DFT results

product complex (PC) for the ligand exchange SiHCl$_{2}$CH$_{3}$(g) + Al(CH$_{3}$)$_{3}$(g) → SiCl$_{2}$(CH$_{3}$)$_{2}$(g) + AlH(CH$_{3}$)$_{2}$(g), S = 0 | ωB97X-D3(BJ) | d(Si–H) for the bond broken by the reaction: 3.20 Å | Mayer bond index of the Si-H bond that the reaction cleaves: 0.03 | d(Al–C) for the bond broken by the reaction: 4.14 Å | Mayer bond index of the Al-C bond that the reaction cleaves: 0.00 | Si–C distance (bond formed in the reaction): 1.84 Å | Mayer bond order for the silicon–carbon bond established in the course of the reaction: 1.19
third transition state in the aqueous cleavage of the Si-H bond of Si(SiH3)2(OH)-H (a cluster model of silicon) by water (helped by NH3), 3 further explicit waters, etchant at 1 mol/L, associative path; at this point: H transfer | B3LYP-D4/C-PCM | internuclear distance of the scissile Si–H bond to the leaving group: 4.440 Å | imaginary frequency (absolute value): 1285 cm-1